First-principles data

SiO2(101) surface (α-cristobalite) bearing 4.9 OH/nm² as single silanols, reaction O-HfCl3* + H2O → O-HfCl2(OH)* + HCl (co-reactant's ligand exchange; following O-H* + HfCl4 → O-HfCl3* + HCl; the grafted Hf is bonded to one O and one OH of the surface), periodic surface cell, 1.63 nm² by transition-state theory on r2SCAN+rVV10 (remark: this method missed its lab check on barriers; the products lie above the transition state) -> log10 of the reaction rate per free site in s⁻¹ from the gas at 1 Torr and 200 °C 3.3, log10 of the reaction rate per free site in s⁻¹ from the gas at 1 Torr and 300 °C 3.3, log10 of the reaction rate per free site in s⁻¹ from the gas at 1 Torr and 400 °C 3.3, log10 of the surface reaction rate constant in s⁻¹, starting from the adsorbed state, at 100 °C 1.2, log10 of the surface reaction rate constant in s⁻¹, starting from the adsorbed state, at 200 °C 3.9, log10 of the surface reaction rate constant in s⁻¹, starting from the adsorbed state, at 300 °C 5.6
adsorbate-free Si(001)-2×1 with one Ge atom on the nearest crystallographically similar top site not bonded to the site, reaction SiH3CH3(g) → SiH2CH3* + H* (dissociative adsorption) at the two atoms of one dimer (bare Si and bare Si), periodic surface cell, 2.36 nm² by transition-state theory on r2SCAN+rVV10 (remark: this method missed its lab check on barriers) -> log10 of the reaction rate per free site in s⁻¹ from the gas at 1 Torr and 400 °C 3.7, log10 of the reaction rate per free site in s⁻¹ from the gas at 1 Torr and 600 °C 3.3, log10 of the reaction rate per free site in s⁻¹ from the gas at 1 Torr and 800 °C 3.1, log10 of the reaction rate per free site in s⁻¹ from the gas at 1 Torr and 1000 °C 3.0, log10 of the surface reaction rate constant in s⁻¹, starting from the adsorbed state, at 400 °C 9.8, log10 of the surface reaction rate constant in s⁻¹, starting from the adsorbed state, at 600 °C 10.4
Si(111), with one Cl on each top Si atom, etch step (*Si)3SiCl + HCl(g) → (*Si)2SiCl2 + *SiH (HCl breaking the Si-Si back bond), 1.15 nm² cell by transition-state theory on r2SCAN+rVV10 (remark: this method missed its lab check on barriers; other bonds change too) -> log10 of the reaction rate per free site (s⁻¹) from the gas at 1 Torr and 25 °C -44.4, log10 of the reaction rate per free site (s⁻¹) from the gas at 1 Torr and 250 °C -24.4, log10 of the reaction rate per free site (s⁻¹) from the gas at 1 Torr and 600 °C -13.6, log10 of the surface reaction rate constant in s⁻¹ at 25 °C, from the adsorbed state -38.0
H/4H-SiC(0001) at a coverage of one H on every surface Si site, etch step (*C)3SiH + NF2(g) → (*C)3Si• + NHF2(g) (NF2• taking H), supercell cross-section 0.98 nm² by transition-state theory on HSE06-D3(BJ)//r2SCAN+rVV10 with a CCSD(T) cluster correction (remark: this method missed its lab check on barriers; on the hexagonally stacked one of this polytype's two terraces; semilocal DFT tends to lower or remove radicals' barriers; the products lie above the transition state) -> log10 of the reaction rate per free site in s⁻¹ from the gas phase at 1 Torr and 25 °C -13.0, log10 of the reaction rate per free site in s⁻¹ from the gas phase at 1 Torr and 250 °C -6.3, log10 of the reaction rate per free site in s⁻¹ from the gas phase at 1 Torr and 600 °C -2.5, log10 k (k in s⁻¹, reaction from the adsorbed state, 25 °C) -4.3
F-terminated β-Ga2O3(010) (11.6 F/nm²), ligand transfer F* + GeCl4 → Cl* + GeFCl3, which hands Cl to a top Ga atom (originally bonded to 3 F and 2 O), 1.37 nm^2 surface supercell by transition-state theory on RPBE//r2SCAN+rVV10 (remark: r2SCAN+rVV10 missed its lab check on barriers; the products lie above the transition state; the surface is metastable, as it has a lower form) -> log10 of the reaction rate per free site (s⁻¹) from the gas at 1 Torr and 150 °C -11.5, log10 of the reaction rate per free site (s⁻¹) from the gas at 1 Torr and 250 °C -9.3, log10 of the reaction rate per free site (s⁻¹) from the gas at 1 Torr and 350 °C -7.7
β-Si3N4(0001) bearing 6.0 NH2 groups and 6.0 NH groups per nm², reaction N-SiH(NMe2)2* + N2H4 → N-SiH(NMe2)(NHNH2)* + HNMe2 (co-reactant's ligand exchange; following N-H* + SiH(NMe2)3 → N-SiH(NMe2)2* + HNMe2; the grafted Si is bonded to one NH of the surface), periodic surface cell, 1.50 nm² by transition-state theory on ωB97M-V//r2SCAN+rVV10 (remark: r2SCAN+rVV10 missed its lab check on barriers; a higher saddle may lie on the way) -> log10 of the reaction rate per free site in s⁻¹ from the gas at 1 Torr and 100 °C -15.5, log10 of the reaction rate per free site in s⁻¹ from the gas at 1 Torr and 200 °C -11.9, log10 of the reaction rate per free site in s⁻¹ from the gas at 1 Torr and 300 °C -9.6, log10 of the reaction rate per free site in s⁻¹ from the gas at 1 Torr and 400 °C -8.0, log10 of the surface reaction rate constant in s⁻¹, starting from the adsorbed state, at 100 °C -10.5, log10 of the surface reaction rate constant in s⁻¹, starting from the adsorbed state, at 200 °C -5.8
adsorbate-free m-HfO2(-111), etch step *Hf + *OH + HCl(g) → *Hf-Cl + H2O(g) (HCl turning OH into H2O; once the site has reacted with 1 HCl), 1.31 nm^2 surface supercell by transition-state theory on rev-vdW-DF2//r2SCAN+rVV10 (remark: not checked against measurements; a barrierless path may exist; the products lie above the transition state) -> log10 of the reaction rate per free site (s⁻¹) from the gas at 1 Torr and 600 °C 4.2, log10 of the surface reaction rate constant in s⁻¹ at 25 °C, from the adsorbed state 10.1, log10 of the surface reaction rate constant in s⁻¹ at 250 °C, from the adsorbed state 11.1, log10 of the surface reaction rate constant in s⁻¹ at 600 °C, from the adsorbed state 11.6
H-terminated Ge(110) (one H per surface Ge atom), etch step (*Ge)(*GeH)2GeH + HF(g) → (*Ge)(*GeH)GeHF + *GeH2 (HF breaking the Ge-Ge chain bond), supercell cross-section 1.36 nm² by transition-state theory on rev-vdW-DF2//r2SCAN+rVV10 (remark: r2SCAN+rVV10 missed its lab check on barriers) -> log10 of the reaction rate per free site in s⁻¹ from the gas phase at 1 Torr and 25 °C -23.5, log10 of the reaction rate per free site in s⁻¹ from the gas phase at 1 Torr and 250 °C -11.9, log10 of the reaction rate per free site in s⁻¹ from the gas phase at 1 Torr and 600 °C -5.7, log10 k (k in s⁻¹, reaction from the adsorbed state, 25 °C) -16.6
clean InP(001)-2×4 with mixed dimers, reaction Sb(CH3)3(g) → Sb(CH3)2* + CH3* (dissociative adsorption; Sb(CH3)2 goes to the In atom and CH3 to the P atom) at the two atoms of one dimer (bare In and bare P), 2.77 nm² cell by transition-state theory on rev-vdW-DF2//r2SCAN+rVV10 (remark: r2SCAN+rVV10 missed its lab check on barriers) -> log10 of the reaction rate per free site in s⁻¹ from the gas at 1 Torr and 400 °C -10.6, log10 of the reaction rate per free site in s⁻¹ from the gas at 1 Torr and 550 °C -8.3, log10 of the reaction rate per free site in s⁻¹ from the gas at 1 Torr and 700 °C -6.7, log10 of the surface reaction rate constant in s⁻¹, starting from the adsorbed state, at 400 °C -3.6, log10 of the surface reaction rate constant in s⁻¹, starting from the adsorbed state, at 550 °C -0.6, log10 of the surface reaction rate constant in s⁻¹, starting from the adsorbed state, at 700 °C 1.5